{"compound": "Co2PtAl4", "space_group": "C2/m", "method": "hybrid DFT (HSE06)", "DOS within ~0.4 eV of EF [states/eV per atom]": 0.298}
{"compound": "ordered Ba2.5Sr2.5Mg", "space_group": "C2/m", "method": "hybrid DFT (HSE06)", "DOS within ~0.4 eV of EF [states/eV per atom]": 1.175}
{"compound": "Au2BiIn2Sb", "space_group": "P-4m2", "system": "Sn at the In position (site 1 of 2), dopant: Sn, 25%", "method": "DFT (r2SCAN)", "DOS within ~0.4 eV of EF [states/eV per atom]": 0.402}
{"compound": "Cu5S7Si2", "space_group": "P1", "method": "MS-PBEl", "DOS within ~0.4 eV of EF [states/eV per atom]": 0.436}
{"compound": "Cd2Pt3Si", "space_group": "R-3m", "method": "DFT (r2SCAN)", "remark": "doubtful: the average over energy may be far from the value at the Fermi level itself, and can even change the other way", "DOS within ~0.4 eV of EF [states/eV per atom]": 0.254}
{"compound": "In3Se4", "space_group": "R-3m", "method": "BEEF-vdW", "DOS within ~0.4 eV of EF [states/eV per atom]": 0.206}
{"compound": "Sc3NiZn2", "space_group": "C2/m", "system": "Fe substituting for Ni, 1 in 4", "method": "HISS", "DOS within ~0.4 eV of EF [states/eV per atom]": 0.448}
{"compound": "Rh2NiAl3", "space_group": "P2/m", "method": "r2SCAN+rVV10", "remark": "doubtful: the cells may differ in a second way, such as a distortion that only some of them made, so their differences needn't come from the stated change", "DOS within ~0.4 eV of EF [states/eV per atom]": 0.356}
{"compound": "Mo5NbPt2", "space_group": "P-4m2", "method": "hybrid DFT (HSE06)", "DOS within ~0.4 eV of EF [states/eV per atom]": 0.819}
{"compound": "FePt2Ni", "space_group": "P4mm", "method": "GAM", "DOS within ~0.4 eV of EF [states/eV per atom]": 1.017, "spin polarization near EF [%]": -51.59, "largest atomic spin magnetic moment [μ_B]": 3.063}
{"compound": "C40 TiSi2", "space_group": "P6222", "system": "Ta substituting for Ti, 16.7% Ta", "method": "DFT-PBEsol", "DOS within ~0.4 eV of EF [states/eV per atom]": 0.366}
{"compound": "TaTiRu2Ni2Pt2", "space_group": "Cmmm", "method": "DFT (r2SCAN)", "DOS within ~0.4 eV of EF [states/eV per atom]": 0.770, "ΔE_mix vs. Pmmm TaRuNiPt and Pmmm TiRuNiPt [meV per atom]": -4.346}
{"compound": "InOY3", "space_group": "P63/mmc", "system": "La at the Y position, dopant: La, 5.56%", "method": "DFT (r2SCAN)", "DOS within ~0.4 eV of EF [states/eV per atom]": 0.798}
{"compound": "CNb2SSe", "system": "neutral Nb monovacancy (6-fold site) in a sheet, 35 atoms/cell", "method": "MVS", "DOS within ~0.4 eV of EF [states/eV per atom]": 0.274}
{"compound": "Mo2S8TiW", "space_group": "Pmm2", "system": "Sb at the Mo position (site 2 of 2), 1 in every 4 substituted", "method": "optB88-vdW", "DOS within ~0.4 eV of EF [states/eV per atom]": 0.277}
{"compound": "ScMn2Ga4", "space_group": "I4/mmm", "system": "Nb substituting for Sc, 1 in 4", "method": "DFT-PBEsol", "DOS within ~0.4 eV of EF [states/eV per atom]": 0.596, "spin polarization near EF [%]": 7.11, "total magnetic moment per cell [μ_B]": 14.95, "largest atomic spin magnetic moment [μ_B]": 2.110}